Simulation summary

| compound | symmetry | case | functional | remark | result |
|---|---|---|---|---|---|
| Pca2₁ Hf0.5Zr0.5O2 with 3.12% Ba on cation sites, compensated by vacancies on 1.56% of O sites | - | (111) film, -1% biaxial strain, Zr16Hf15BaO63 SQS cell, single domain, axis 1 = long axis, axis 3 ∥ P (fluorite reference) | PBEsol | not checked against measurements | elastic constant C44 85 GPa; elastic constant C55 86 GPa; elastic constant C66 118 GPa |
| InGaZnO4 | P2/m | Al on Ga's site next to Sn on Ga's site, Ga and Zn ordered in rows, charge +1, atom: O with 1 Al at 1.83 Å, 1 Sn at 1.99 Å and 1 Zn at 2.03 Å, 1.8 Å from the defect | r²SCAN ΔSCF | such values missed their lab check | core-level O 1s binding-energy shift (relative to the same site in the perfect crystal) 0.73 eV; core-level O 1s binding-energy shift (relative to the mean over O's sites in the perfect crystal) 0.99 eV; initial-state part of the O 1s shift (relative to the same site in the perfect crystal) 0.61 eV; final-state (screening) part of the O 1s shift (relative to the same site in the perfect crystal) 0.12 eV |
| α-Al2O3 | R-3c | N on O's site next to a vacancy of O, charge +3, atom: N with 1 O at 1.56 Å and 2 Al at 1.80 Å, part of the defect | PBEsol ΔSCF on r²SCAN geometries | such values missed their lab check | core-level N 1s binding-energy shift (relative to N on O's site at charge -1) 5.00 eV |
| gas-phase dissociative electron attachment e⁻ + SiMe2(OEt) → SiMe(OEt)⁻ + CH3 | - | - | B2GP-PLYP-D3(BJ)//ωB97X-D3(BJ) | not checked against measurements | thermochemical threshold energy at 0 K 2.13 eV |